Formula  Case  Method  Remark  Transition-state energy relative to that on the clean surface, both referenced to the gas phase [eV]
reaction Rh(acac)(cod)* → Rh(cod)* + acac* on Rh(111) precovered with 0.6 acac per nm²  1.57 nm² cell, acac: acetylacetonate, cod: 1,5-cyclooctadiene  RPBE//rev-vdW-DF2  DFT didn't follow the whole path; the clean surface's value is doubtful  0.30
reaction Ru(EtCp)(dmpd)* → Ru(dmpd)* + (EtCp)* on Ru(0001) precovered with 3.8 NH per nm²  1.59 nm² cell, dmpd: 2,4-dimethylpentadienyl  RPBE//rev-vdW-DF2  the saddle is mainly another motion than the bond's breaking; the clean surface's value is doubtful  0.69
reaction MoO2(acac)2* → MoO(acac)2* + O* on Mo(110) precovered with 3.4 C2H5 per nm²  1.75 nm² cell, acac: acetylacetonate  RPBE//rev-vdW-DF2  it binds differently on the clean surface  2.02
the reaction Ir(MeCp)(chd)* → Ir(cyclo[CH2CHCHCHCHCH])(MeCp)* + H* on Ir(111) precovered with 7.4 O per nm²  1.61 nm² cell, chd: 1,3-cyclohexadiene  r²SCAN+rVV10//rev-vdW-DF2  the same calculation in rev-vdW-DF2 missed its lab check on clean surfaces' barriers  -0.12
reaction AlH(CH3)2* → Al(CH3)2* + H* on Al-terminated θ-CuAl2(001) precovered with 2.2 acac per nm²  1.83 nm² cell, acac: acetylacetonate  rev-vdW-DF2  this method missed its lab check on clean surfaces' barriers; the layer has a lower arrangement that the search missed; the surface itself rearranges; counts from the reactant's rearranged layer; the clean surface's cell may differ in width  0.17